{"formula": "AgHgIn6", "sg": "P-6m2, hexagonal", "case": "-1.5% biaxial strain in the (0001) plane, other dimensions held", "xc": "DFT (PBE)", "DOS within ~0.2 eV of EF [states/eV per atom]": 0.408, "energy relative to the unstrained structure [meV per atom]": 3.204, "average in-plane stress (tensile positive) [GPa]": -1.407}
{"formula": "ordered CsCl0.5Br0.5", "sg": "P4/mmm, tetragonal", "case": "+2.4% biaxial strain in the (001) plane", "xc": "PBE+D3(BJ)", "remark": "without LO-TO splitting", "highest optical phonon frequency at Γ [cm^-1]": 116}